Computed values

ordered CsAl₀.₅Ga₀.₅S₂ [C2] by TASK (remark: doubtful) → hole effective mass m_h* harmonically averaged over directions 3.041 m_0
BaZrV₂O₈ [P3̄m1] by AM05 (remark: doubtful) → hole effective mass m_h* harmonically averaged over directions 2.090 m_0